We ran our DFT code (r2SCAN) on Al-doped 4H-SiC (N_Al = 10^17.9 cm⁻³, T_growth = 2200 °C, anion share = 0.8) (remark: in holes, at the solubility limit) and found that its log10 of the doping limit per cm³ is 20.62. When a solid solution of 30 mol% SnS in SnSe, Na-doped at a level of 10^18.57 cm⁻³, after growth at 300 °C with anion share 1 is calculated with HSE (33% exact exchange) defect energies in mass action (remark: in holes, at the solubility limit), the log10 of the doping limit per cm³ is 18.84. We ran VASP (PBEsol with hybrid band edges) on WS₂ doped to 10^19.2 cm⁻³ with niobium and grown at 1100 °C with the anion chemical potential a fraction 0 of the way from the anion-poor to the anion-rich limit (remark: in holes, at the solubility limit) and found that its log10 of the doping limit per cm³ is 19.21. When BP doped to 10^19.05 cm⁻³ with silicon and grown at 1100 °C with the anion chemical potential a fraction 0.4 of the way from the anion-poor to the anion-rich limit is calculated with VASP (PBEsol with hybrid band edges) (remark: in holes, at the solubility limit), the log10 of the doping limit per cm³ is 18.12. We ran HSE (33% exact exchange) defect energies in mass action on a solid solution of 15 mol% CdTe in ZnTe, P-doped at a level of 10^19.35 cm⁻³, after growth at 1000 °C with anion share 0.2 (remark: in holes, at the solubility limit) and found that its log10 of the doping limit per cm³ is 19.54. We ran VASP (PBEsol with hybrid band edges) on GaP, doped with 10^17.7 cm⁻³ Be, grown at 700 °C with anion share 0.2 and 10^−2 bar of hydrogen, annealed at 500 °C (remark: in holes, at the solubility limit) and found that its log10 of the doping limit per cm³ is 18.37. We ran VASP (PBEsol with hybrid band edges) on 10^20.35 cm⁻³ Ga-doped germanium grown at a temperature of 450 °C (remark: in holes, at the solubility limit) and found that its log10 of the doping limit per cm³ is 20.19. We ran VASP (PBEsol) on ZnTe doped to 10^20.2 cm⁻³ with phosphorus and grown at 400 °C with the anion chemical potential a fraction 0.3 of the way from the anion-poor to the anion-rich limit (remark: in holes, at the solubility limit) and found that its log10 of the doping limit per cm³ is 19.13. When SnS doped to 10^19.85 cm⁻³ with sodium and grown at 450 °C with the anion chemical potential a fraction 0.7 of the way from the anion-poor to the anion-rich limit is calculated with HSE (33% exact exchange) defect energies in mass action (remark: in holes, at the solubility limit), the log10 of the doping limit per cm³ is 19.70. We ran our DFT code (r2SCAN) on 10^19.8 cm⁻³ Ga-doped silicon grown at a temperature of 1200 °C (remark: in holes, at the solubility limit) and found that its log10 of the doping limit per cm³ is 20.51. We ran our DFT code (r2SCAN) on WSe₂ grown in a hydrogen ambient (10^−3.5 bar, 1000 °C, anion share 0.3) with Nb at a doping level of 10^19.5 cm⁻³ and given a post-growth anneal at 425 °C (remark: in holes, at the solubility limit) and found that its log10 of the doping limit per cm³ is 21.02. We ran HSE (33% exact exchange) defect and phase energies in mass action on sodium-doped ZnS containing 15 mol% ZnSe, with a dopant concentration of 10^16.4 cm⁻³, after growth in 10^−1 bar of hydrogen at 1000 °C and anion share 1 followed by annealing at 500 °C (remark: hydrogen from H2 or its compound with the anion, whichever gives it the lower chemical potential; in holes, at the solubility limit) and found that its log10 of the doping limit per cm³ is 13.61. We ran VASP (PBEsol) on In-doped 4H-SiC (N_In = 10^17 cm⁻³, T_growth = 1700 °C, anion share = 1) (remark: in holes, at the solubility limit) and found that its log10 of the doping limit per cm³ is 13.95. When CuGaS2, doped with 10^19.3 cm⁻³ Be, grown at 925 °C with anion share 1 and copper share 1 is calculated with HSE (33% exact exchange) defect energies with mass action (remark: in holes, at the solubility limit), the log10 of the doping limit per cm³ is 19.88. We ran VASP (PBEsol) on SnSe doped to 10^19 cm⁻³ with copper and grown at 500 °C with the anion chemical potential a fraction 0.5 of the way from the anion-poor to the anion-rich limit (remark: in holes, at the solubility limit) and found that its log10 of the doping limit per cm³ is 19.03. We ran VASP (PBEsol with hybrid band edges) on a solid solution of 5 mol% MoS₂ in WS₂, Nb-doped at a level of 10^20.6 cm⁻³, after growth at 900 °C with anion share 1 (remark: in holes, at the solubility limit) and found that its log10 of the doping limit per cm³ is 19.74. We ran VASP (PBEsol with hybrid band edges) on GaAs doped to 10^18.85 cm⁻³ with beryllium and grown at 650 °C with the anion chemical potential a fraction 0.5 of the way from the anion-poor to the anion-rich limit (remark: in holes, at the solubility limit) and found that its log10 of the doping limit per cm³ is 19.66. We ran our DFT code (r2SCAN) on a solid solution of 50 mol% SnSe in SnS, K-doped at a level of 10^19.6 cm⁻³, after growth at 650 °C with anion share 1 (remark: in holes, at the solubility limit) and found that its log10 of the doping limit per cm³ is 20.33. We ran our DFT code (r2SCAN) on WSe2 with 30% WS2, doped with 10^19.7 cm⁻³ Ta, grown at 950 °C with anion share 0.7 (remark: in holes, at the solubility limit) and found that its log10 of the doping limit per cm³ is 20.87. When ZnTe doped to 10^17 cm⁻³ with arsenic and grown at 1000 °C with the anion chemical potential a fraction 0.5 of the way from the anion-poor to the anion-rich limit is calculated with our DFT code (r2SCAN) (remark: in holes, at the solubility limit), the log10 of the doping limit per cm³ is 20.23. When ZnSe doped to 10^16.89 cm⁻³ with nitrogen and grown at 1000 °C with the anion chemical potential a fraction 0 of the way from the anion-poor to the anion-rich limit is calculated with VASP (PBEsol) (remark: in holes, at the solubility limit), the log10 of the doping limit per cm³ is 18.86. We ran our DFT code (r2SCAN) on SnO doped to 10^17 cm⁻³ with lithium and grown at 400 °C with the anion chemical potential a fraction 1 of the way from the anion-poor to the anion-rich limit (remark: in holes, at the solubility limit) and found that its log10 of the doping limit per cm³ is 19.66. We ran our DFT code (r2SCAN) on BP doped to 10^18 cm⁻³ with beryllium and grown at 1100 °C with the anion chemical potential a fraction 0.2 of the way from the anion-poor to the anion-rich limit (remark: in holes, at the solubility limit) and found that its log10 of the doping limit per cm³ is 19.47. When AlAs doped to 10^19 cm⁻³ with cadmium and grown at 900 °C with the anion chemical potential a fraction 0.85 of the way from the anion-poor to the anion-rich limit is calculated with VASP (PBEsol with hybrid band edges) (remark: in holes, at the solubility limit), the log10 of the doping limit per cm³ is 17.96. We ran our DFT code (r2SCAN) on a solid solution of 20 mol% MoS₂ in WS₂, Nb-doped at a level of 10^20.6 cm⁻³, after growth at 700 °C with anion share 1 (remark: in holes, at the solubility limit) and found that its log10 of the doping limit per cm³ is 20.35. When ZnTe with 20% CdTe, doped with 10^18.9 cm⁻³ Li, grown at 950 °C with anion share 1 is calculated with HSE (33% exact exchange) defect energies in mass action (remark: in holes, at the solubility limit), the log10 of the doping limit per cm³ is 19.39. When SnSe, doped with 10^20.25 cm⁻³ Na, grown at 495 °C with anion share 0.5 is calculated with VASP (PBEsol with hybrid band edges) (remark: in holes, at the solubility limit), the log10 of the doping limit per cm³ is 19.79. When GaAs doped to 10^18.45 cm⁻³ with zinc and grown at 900 °C with the anion chemical potential a fraction 0.4 of the way from the anion-poor to the anion-rich limit is calculated with VASP (PBEsol with hybrid band edges) (remark: in holes, at the solubility limit), the log10 of the doping limit per cm³ is 19.92. We ran HSE (33% exact exchange) defect energies in mass action on a solid solution of 48 mol% ZnTe in MgTe, Li-doped at a level of 10^17.3 cm⁻³, after growth at 600 °C with anion share 1 (remark: in holes, at the solubility limit) and found that its log10 of the doping limit per cm³ is 16.24. We ran VASP (PBEsol) on SnS doped to 10^19.55 cm⁻³ with thallium and grown at 550 °C with the anion chemical potential a fraction 1 of the way from the anion-poor to the anion-rich limit (remark: in holes, at the solubility limit) and found that its log10 of the doping limit per cm³ is 20.68. We ran VASP (PBEsol) on BAs doped to 10^19 cm⁻³ with beryllium and grown at 900 °C with the anion chemical potential a fraction 0.2 of the way from the anion-poor to the anion-rich limit (remark: in holes, at the solubility limit) and found that its log10 of the doping limit per cm³ is 19.87. We ran our DFT code (r2SCAN) on InSe doped to 10^17.6 cm⁻³ with cadmium and grown at 650 °C with the anion chemical potential a fraction 0.85 of the way from the anion-poor to the anion-rich limit (remark: in holes, at the solubility limit) and found that its log10 of the doping limit per cm³ is 17.76.